BN in F-43m, vacancy of B next to interstitial H, charge -1, spin 1/2, about Cs symmetry by r2SCAN on HSE06 geometries -> total net spin on boron atoms -0.02 electrons, total net spin on hydrogen atoms 0.01 electrons, total net spin on nitrogen atoms 1.01 electrons